Simulation summary

We ran PBE0 on Ni$_2$TiZrGe$_2$ (P$\bar{4}$m2, no. 115) and found that its polycrystalline shear modulus in the Voigt-Reuss-Hill approximation is 93.27 GPa, its isotropic Young's modulus in the Voigt–Reuss–Hill (VRH) scheme is 233.9 GPa, its alloy formation enthalpy from the F$\bar{4}$3m parent compounds TiNiGe and ZrNiGe is 22.24 meV/atom, its Poisson's ratio (Hill) is 0.254, its polycrystalline P-wave velocity is 6.311 km/s and its S-wave velocity of the polycrystalline material is 3.625 km/s.

When MnSrTeO$_6$ (P312, no. 149) is calculated with BEEF-vdW, the total magnetic moment per atom is 0.33 μ_B/atom.

When Pd$_5$Te(010) (C2/m, no. 12) (slab thickness = 7.9 Å) is calculated with HSE06 (remark: doubtful: it includes the strain energy of another functional's geometry), the specific surface energy is 1.34 J/m².

As measured, VO2 (P21/c) has a work function of 4.81 eV. We ran PBEsol+U on rutile vanadium dioxide(100) (P4$_2$/mnm, no. 136) (slab thickness = 11.3 Å) and found that its WF is 5.99 eV.

When Nb$_2$AsP (C2, no. 5) is calculated with r²SCAN+SOC, the computed HOMO-LUMO energy gap ΔE$_{HL}$ is 0.000 eV.

When Al$_2$AgNi (Fm$\bar{3}$m, no. 225) is calculated with r2SCAN, the atomic volume is 13.8 Å³/atom.

When La$_2$MgCa(110) (P4/mmm, no. 123) (slab thickness = 14.1 Å) is calculated with WC (remark: doubtful: it includes the strain energy of another functional's geometry), the specific surface energy is 0.87 J/m².

We ran MS-PBEl on the (010) surface of Ba3WO6 (C2/m) (12.1 Å film) and found that its ionisation energy is 4.54 eV.